First-principles data

## reaction CH2C(C)CH2* + O* → CH2C(C)CH* + OH* on the Ru(0001) surface
harmonic transition-state theory on RPBE//rev-vdW-DF2 results
lg(k_f/s⁻¹) at 200 °C, site-normalised, unit coverages: -3.8
lg(k_f/s⁻¹) at 300 °C, site-normalised, unit coverages: -0.8
lg(k_f/s⁻¹) at 400 °C, site-normalised, unit coverages: 1.3
log10 k_b (s⁻¹ per site, unit coverages) at 300 °C: 5.9

## reaction Mo((CH3)3CN)2(N(CH3)2)2* + H* → Mo((CH3)3CN)2(N(CH3)2)* + HN(CH3)2* on Mo(110)
harmonic transition-state theory on optB88-vdW//rev-vdW-DF2 results
remark: the same calculation in rev-vdW-DF2 missed its lab check on barriers; only an estimate, as no saddle converged
lg(k_f/s⁻¹) at 200 °C, site-normalised, unit coverages: -3.8
lg(k_f/s⁻¹) at 300 °C, site-normalised, unit coverages: -0.8
lg(k_f/s⁻¹) at 400 °C, site-normalised, unit coverages: 1.4
log10 k_b (s⁻¹ per site, unit coverages) at 300 °C: -3.1